Compound  Symmetry  Case  Method  Total-energy difference E − E(ordered P3m1) [meV atom⁻¹]
MoSSe  P63mc  -  PBE+D3(BJ)  -4.712
CsRbSnF6  P-3m1  P-3m1 order with 0% unlike pairs  PBEsol  -2.303